crystal; symmetry; system; functional; remark; result
monoclinic GaInMo2O6; Pm; -; rVV10; doubtful; spin polarisation near the Fermi level 62.41 %
orthorhombic CoIn4; Ccce; with the lattice vectors of CoSn4; DFT-HSE06; doubtful; "spin polarisation near the Fermi level -2.26 %; largest on-site spin moment 1.940 μB"
cubic Ca2NiPd; Fm-3m; with the lattice vectors of Ca2PtPd; DFT-HSE06; -; spin polarisation near the Fermi level -33.22 %
orthorhombic Ag5Au3V2; Amm2; -; DFT-r2SCAN; -; spin polarisation near the Fermi level 16.64 %
cubic GaMo2Ni; F-43m; with the lattice vectors of Fe2NiGa; r2SCAN+rVV10; -; "spin polarisation near the Fermi level 41.59 %; largest on-site spin moment 0.548 μB"
trigonal Re3Se4Te2; P-3m1; -; DFT-HSE06; doubtful; "spin polarisation near the Fermi level -13.35 %; largest on-site spin moment 2.103 μB"
hexagonal InTm2; P6_3/mmc; under 3 GPa pressure; DFT-PBEsol; -; "spin polarisation near the Fermi level -89.88 %; largest on-site spin moment 1.359 μB"
tetragonal MnSb2; I4/mcm; -; DFT-HSE06; doubtful; spin polarisation near the Fermi level 5.70 %
hexagonal CoGeTi; P-62m; +1.2% biaxial strain parallel to (0001); BEEF-vdW; -; "spin polarisation near the Fermi level 13.36 %; largest on-site spin moment 0.465 μB; E(ε) − E(0) 1.695 meV atom⁻¹; mean in-plane stress (negative in compression) 1.906 GPa"
FeIr7; Fm-3m; -; vdW-DF2; not the ground state; "spin polarisation near the Fermi level 17.41 %; largest on-site spin moment 2.918 μB"
tetragonal CrTa3; P4/mmm; with the lattice vectors of Ta3W; rSCAN; -; "spin polarisation near the Fermi level -36.30 %; largest on-site spin moment 2.088 μB"
tetragonal AuCoSr4; P4/mmm; -; DFT-HSE06; doubtful; spin polarisation near the Fermi level -4.77 %